- YPtSb (F-43m), +2% biaxial strain in the (001) plane, other dimensions held: DFT-PBEsol lowest optical phonon at the zone centre (negative if imaginary) 115.8 cm⁻¹
- TiWAl6 (No. 12): PET-MAD-S 1.6 (machine-learned potential) lowest optical phonon at the zone centre (negative if imaginary) 151.6 cm⁻¹
- ordered Hf0.5Ti0.5C (No. 65): PET-MAD-S 1.6 (machine-learned potential) lowest optical phonon at the zone centre (negative if imaginary) -302.1 cm⁻¹
- BeF2 (P6222): DFT-PBEsol lowest optical phonon at the zone centre (negative if imaginary) -45.90 cm⁻¹, mean electronic relative permittivity 1.758, long-wavelength refractive index (mean over directions) 1.326, birefringence (extraordinary less ordinary index) 0.002; vs measured: BeF2 (amorphous): refractive index = 1.275 (visible light, printed wavelength doubtful)